Compound, System, Method, Remark, C11 [GPa], C12 [GPa], C13 [GPa], C33 [GPa], C44 [GPa]
Ga-doped wurtzite Al0.75Sc0.25N with Ga on 16.7% of cation sites, "(0001) film, εxx = εyy = -2%, single SQS cell (Al28Sc12Ga8N48), single ferroelectric domain", DFT-r2SCAN, not checked against measurements, 346, 162, 130, 312, 88